Compound, Symmetry, Theory, Remark, Result
C24H24N2O8, P-1, r²SCAN+rVV10, -, mean Bader basin volume (C) 9.0 Å³; mean Bader basin volume (H) 5.5 Å³; mean Bader basin volume (O) 16.5 Å³; mean Bader basin volume (N) 13.0 Å³
Fr3Zn2F8, R-3m, r2SCAN, -, calculated band gap with spin-orbit coupling 0.00 eV
double perovskite Sr2DyNbO6, -, HSE06, 4f levels left out, calculated least direct gap 4.92 eV
C13H9Cl2N5, P-1, HSE06, -, calculated band gap 4.14 eV
Tl2IrBr2F4, C2/m, r²SCAN+rVV10, -, "electrons per atom (filled shells, Br 4p) 5.2; band centre from the valence band top (filled shells, Br 4p) -2.53 eV; electrons per atom (filled shells, F 2p) 5.5; band centre from the valence band top (filled shells, F 2p) -4.69 eV"
Ni2IrTe6, P-31m, r²SCAN+rVV10, -, reflectance (450 nm) 53 %; reflectance (550 nm) 53 %; reflectance (633 nm) 56 %; reflectance (650 nm) 56 %
FeNi3Ge, C2/c, r2SCAN, -, formation energy -0.16 eV/atom
C6H14N2O10, P-1, HSE06, -, calculated least direct gap 4.38 eV; calculated band gap with spin-orbit coupling 4.27 eV
PdPt2Zn8, Immm, r2SCAN, -, interband ε2 (3 eV) 9.1; interband ε2 (5 eV) 6.6
Nb12IrSn3, Pmmm, r2SCAN, -, elastic constant (C11) 322 GPa; elastic constant (C12) 113 GPa; elastic constant (C13) 116 GPa; elastic constant (C22) 327 GPa; elastic constant (C23) 113 GPa; elastic constant (C33) 320 GPa
KMgCoH6, P312, r2SCAN, -, shear modulus 17.6 GPa; Young's modulus 45.1 GPa; Poisson ratio 0.28; density 2.05 g/cm³; hydrostatic bulk modulus 32.4 GPa; universal anisotropy index 1.5
PtAuCl4, P-1, r²SCAN+rVV10 shifted to the HSE06 gap, -, refractive index at long wavelengths 2.52; electronic permittivity 6.37; refractive index at 589 nm 1.63; birefringence at long wavelengths 1.252; birefringence at 589 nm 1.147; onset of direct absorption at 1 per μm 1.59 eV